{"compound": "GaSe", "space_group": "P-6m2", "system": "Hf substituting for Ga (site 1 of 2), 1 in 16", "method": "optB88-vdW", "remark": "doubtful: it includes the strain energy of another functional's geometry", "substitution energy [eV]": 0.72}
{"compound": "triclinic Co7FeNi2", "space_group": "No. 2", "system": "Mn-for-Co substitution (Mn_Co) (next to 9 Co, 1 Fe and 2 Ni), 1 of 21 replaced", "method": "DFT-PBEsol", "D(E) averaged from about 0.4 eV below to about 0.4 eV above EF [states/eV per atom]": 1.162, "spin polarisation of the electronic states near the Fermi level [%]": -44.70, "net magnetic moment of the simulation cell (spin only) [μ_B]": 46.2, "largest on-site spin moment [μ_B]": 2.638}
{"compound": "triclinic RhSSn", "space_group": "No. 2", "system": "Te-for-S substitution (Te_S), 1 of 12 replaced", "method": "PET-MAD-S 1.6 (machine-learned potential)", "substitution energy [eV]": 0.68}
{"compound": "orthorhombic CuMnRhSe4", "space_group": "No. 74", "system": "Sb-for-Se substitution (Sb_Se) (next to 1 Cu, 2 Mn and 1 Rh), 1 of 16 replaced", "method": "DFT-PBEsol", "remark": "not the ground state", "substitution energy [eV]": 0.86}